Simulation summary

| Crystal | Space group | Theory | Result |
|---|---|---|---|
| monoclinic InCrSe₃ | P2₁/m, no. 11 | r²SCAN+rVV10 | average Bader volume per In atom 17.9 Å3; average Bader volume per Cr atom 10.9 Å3; average Bader volume per Se atom 29.0 Å3 |
| spinel CuRh₂Se₄ | - | DFT-r2SCAN | average Bader volume per Cu atom 15.4 Å3; average Bader volume per Rh atom 15.2 Å3; average Bader volume per Se atom 22.7 Å3 |
| tetragonal SrRhCuSb₂ | P4/nmm, no. 129 | DFT-r2SCAN | average Bader volume per Sr atom 19.1 Å3; average Bader volume per Rh atom 21.9 Å3; average Bader volume per Cu atom 16.7 Å3; average Bader volume per Sb atom 27.0 Å3 |
| orthorhombic ScCoB₄ | Pbam, no. 55 | DFT-r2SCAN | average Bader volume per Sc atom 9.1 Å3; average Bader volume per Co atom 9.4 Å3; average Bader volume per B atom 8.2 Å3 |
| rhombohedral Bi₈Se₉ | R3̄m, no. 166 | r²SCAN+rVV10 | average Bader volume per Bi atom 27.1 Å3; average Bader volume per Se atom 32.2 Å3 |
| tetragonal NbO(AsO₄) | P4/n, no. 85 | DFT-r2SCAN | average Bader volume per Nb atom 9.3 Å3; average Bader volume per As atom 7.3 Å3; average Bader volume per O atom 14.3 Å3 |
| monoclinic C₁₂H₁₄BiBr₅N₂ | P2₁, no. 4 | r²SCAN+rVV10 | average Bader volume per N atom 11.5 Å3; average Bader volume per H atom 6.0 Å3; average Bader volume per Bi atom 22.0 Å3; average Bader volume per C atom 10.6 Å3; average Bader volume per Br atom 41.4 Å3 |
| tetragonal LaOF | P4/nmm, no. 129 | DFT-r2SCAN | average Bader volume per La atom 18.6 Å3; average Bader volume per O atom 14.9 Å3; average Bader volume per F atom 14.9 Å3 |
| rhombohedral GeTe | R3̄m, no. 166 | r²SCAN+rVV10 | average Bader volume per Ge atom 19.7 Å3; average Bader volume per Te atom 37.3 Å3 |
| cubic La₄Os₆O₁₉ | I23, no. 197 | DFT-r2SCAN | average Bader volume per La atom 18.6 Å3; average Bader volume per Os atom 10.6 Å3; average Bader volume per O atom 12.2 Å3 |
| Y3MgPd4 | P4/mmm | DFT-r2SCAN | average Bader volume per Y atom 15.0 Å3; average Bader volume per Mg atom 6.7 Å3; average Bader volume per Pd atom 27.4 Å3 |
| tetragonal La₂Ni₃ZnP₄ | P4̄m2, no. 115 | DFT-r2SCAN | average Bader volume per La atom 19.6 Å3; average Bader volume per Ni atom 12.3 Å3; average Bader volume per Zn atom 12.1 Å3; average Bader volume per P atom 18.0 Å3 |